[DFT-HSE06] Ga(SeO4)F (C2/c): computed minimum vertical gap between the valence and conduction bands = 5.06 eV, D_calc = 4.26 g cm⁻³, E_compound − E_competing phases = -1 meV/atom